- reaction Si(CH3)(N(C(CH3)(NCH3))(CH3))* → SiN(C(CH3)(NCH3))(CH3)* + CH3* on Ni(111): rev-vdW-DF2 Si–C distance in the transition state, breaking bond 2.48 Å, imaginary frequency of the transition state (magnitude, rigid slab) 121 cm⁻¹, net Bader charge on the adsorbate in the activated complex 0.44 e, zero-point energy correction to the forward activation energy -0.03 eV